Simulation summary

Ni6Cu2SnPb11 (Pm)
functional: r2SCAN meta-GGA
average distance from the Cu site to its 8 nearest neighbors: 2.765 Å